First-principles data

Calculations on those unreacted Si-H bonds that were held in place (7 per cell) around the step SiH2Cl2(g) → SiH2Cl* + Cl* (at two bonded surface atoms (bare Ge and bare Ge)) on otherwise H-covered Si(110) (1.3 nm² cell) with finite-field PBEsol (remark: not checked against measurements; the product may have lower forms; each bond is taken as a local mode) yield a total IR intensity of their stretching modes after the reaction step (electric field normal to the surface) of 35 km/mol.